Simulation summary

HfSe$_{2}$Te$_{2}$V (P$\bar{3}$m1) by rMS-RPBEl -> total magnetic moment per atom 0.21 μB per atom
Hf-Au-Cd compound Hf$_{2}$Au$_{4}$Cd$_{3}$ (P$\bar{3}$m1) by PET-MAD-S 1.6 (machine-learned potential) -> modulus of rigidity (Hill average) 27.06 GPa, Young's modulus E in the Hill approximation 75.05 GPa, c$_{11}$ 175.8 GPa, c$_{12}$ 91.54 GPa, c$_{13}$ 80.76 GPa, c$_{33}$ 144.4 GPa
orthorhombic Bi$_{2}$Se$_{3}$, -1.5% uniaxial deformation along [010] by r2SCAN -> average electron effective mass 0.27 m₀ [experiment: unstrained Bi2Se3 (trigonal, R-3m): electron mass 0.15 m_e (density-of-states)]
Fr-Cu-Ag-Bi compound Fr$_{3}$CuAg$_{2}$Bi$_{2}$ (C2/m) by rev-vdW-DF2 -> calculated bandgap 0.66 eV
Ta-V-Co compound Ta$_{3}$VCo$_{2}$ (Fmm2), +1% uniaxial deformation along [001] by r2SCAN -> maximum distance from Co to its first-shell neighbors 2.585 Å, mean transverse normal strain -0.391 %
strontium nickel ruthenium germanide SrNiRuGe$_{2}$ (I$\bar{4}$m2), (100) in-plane biaxial strain of +0.8% by r²SCAN-L -> average volume per atom 18.9 Å³ per atom
InGa6Sb5As2 (R3m), +1.5% biaxial strain in the (0001) plane by PBEsol -> average volume per atom 28.3 Å³ per atom
ordered Hg$_{0.5}$Zn$_{0.5}$S (P6$_{3}$mc) by PET-OMat-S (machine-learned potential) -> c$_{44}$ 21.54 GPa, Poisson's ratio (Voigt–Reuss–Hill average) 0.325, v$_{L}$ (polycrystal) 3.863 km/s, polycrystalline transverse sound velocity 1.969 km/s, θ$_{D}$ from elastic constants 229.6 K